First-principles data

Formula  Symmetry  Case  Functional  Result
FeNbO6Pb2  Pmm2  spins alternating (100) planes  B3LYP  magnetic moment 0.00 μB per atom
delta-titanium nitride  -  +1.5% biaxial strain in the (001) plane, other dimensions held  MEAM (force field)  strain energy Es 9.307 meV/atom; mean in-plane stress (negative in compression) 10.04 GPa
Pb2ZrTiO6  P4/mmm  at 12 GPa  PBE  computed smallest direct gap 1.647 eV
hcp rhodium  P6_3/mmc  -  SCAN  mean density of states in a window of roughly ±0.2 eV centred on EF 1.521 states/eV per atom